| crystal | space group | functional | remark | net spin moment [μB per atom] |
|---|---|---|---|---|
| Tm₂PtN₂ | I4/mmm | HSE | 4f moments left out | 0.00 |
| cryolite-type Na₃GaF₆ | - | r²SCAN | - | 0.00 |
| Bi₂O₂BrCl | P4mm | r²SCAN+D4 | - | 0.00 |
| Y₃SiTe₂ | Immm | r²SCAN+rVV10 | - | 0.00 |